Tl2BaMnBr6 (No. 14) by r²SCAN+U+rVV10 -> Mn–Br nearest-neighbor distance 2.69 Å, Ba–Br nearest-neighbor distance 3.17 Å, Tl–Br nearest-neighbor distance 3.22 Å
CsKPaCl6 (No. 163) by r²SCAN+rVV10 -> Pa–Cl nearest-neighbor distance 2.65 Å, K–Cl nearest-neighbor distance 3.16 Å, Cs–Cl nearest-neighbor distance 3.49 Å